| crystal | space group | case | method | remark | result | expt. |
|---|---|---|---|---|---|---|
| VCuI2F | C2/m | at 3 GPa | SevenNet-l3i5 (machine-learned potential) | - | volume 22.5 Å³/atom | - |
| ordered Zr₀.₅Ti₀.₅O₂ | Cmmm, #65 | - | PBE | - | lattice constant a 6.708 Å; lattice constant b 6.779 Å; lattice constant c 3.133 Å; density 4.734 g/cm³; mean distance to the nearest neighbour 2.006 Å; shortest distance from Ti to its first shell of neighbours 1.977 Å | Zr0.5Ti0.5O2 (orthorhombic, Pbcn): density = 5.15 g/cm³ (theoretical density from unit cell) |
| CuInSn₂O₆ | Pmm2, #25 | - | LDA | - | density of states within about 0.2 eV of the Fermi level 0.280 states/eV per atom; spin polarisation near the Fermi level -64.07 %; largest spin moment on one atom 0.180 μB | - |
| cuprite (red copper oxide) | - | strained +4.5% in shear between [001] and [110] | PBE | - | theoretical smallest direct gap 0.434 eV | unstrained Cu2O (cubic, Pn-3m): band gap = 2.17 eV (298 K) |
| ordered BeTe₀.₅S₀.₅ | P4̄m2, #115 | - | PBE | - | hole mass (harmonic mean over directions) 0.335 m_e; shear modulus (Hill average) 50.01 GPa; Young's modulus (Hill average) 121.3 GPa; elastic constant C11 146.8 GPa; elastic constant C12 20.11 GPa | - |
| Nb₂Mo₂GeSi₇ | P4mm, #99 | - | LAK | - | volume 14.5 Å³/atom | - |
| In₂Te₂S | - | 2D sheet | r2SCAN | - | work function 5.39 eV | - |
| MnCoB₂ | Pmn2₁, #31 | - | PBE | - | lattice constant a 3.022 Å; lattice constant b 5.307 Å; lattice constant c 4.012 Å; density 6.994 g/cm³; mean distance to the nearest neighbour 1.968 Å; shortest distance from B to its first shell of neighbours 1.820 Å | - |
| PbO | P42/mmc | - | PBEsol | doubtful | density of states within about 0.2 eV of the Fermi level 0.398 states/eV per atom; mean Fermi velocity 2.579 10⁵ m/s | - |
| NaMoSe₃ | Pm3̄m, #221 | - | PBEsol | doubtful: it includes the strain energy of another functional's geometry | formation energy -0.27 eV/atom | - |
| WSeTe | P6₃mc, #186 | - | PW91 | doubtful: it includes the strain energy of another functional's geometry | formation energy -0.28 eV/atom | - |
| TiMoSi₄ | Amm2, #38 | - | PBE | - | formation energy -0.33 eV/atom | - |
| ordered TaAs₀.₅P₀.₅ | Imm2, #44 | -0.5% [010] uniaxial strain | PBE | - | density of states within about 0.2 eV of the Fermi level 0.137 states/eV per atom; energy relative to the unstrained cell 0.282 meV/atom; uniaxial stress, positive in tension -1.012 GPa | - |
| Rb₂Pd₃Se₄ | Fddd, #70 | +0.5% [010] uniaxial strain | r2SCAN | - | longest distance from Pd to its first shell of neighbours 2.478 Å | - |
| MnCoP | Pnma, #62 | -2.25% (001) biaxial strain | LDA | - | density of states within about 0.4 eV of the Fermi level 0.490 states/eV per atom; spin polarisation near the Fermi level -21.38 %; largest spin moment on one atom 2.849 μB | - |
| ordered Ga₀.₅Al₀.₅Sb | P3m1, #156 | - | PBEsol | - | lowest optical phonon at the zone centre (negative if imaginary) 41.22 cm⁻¹ | - |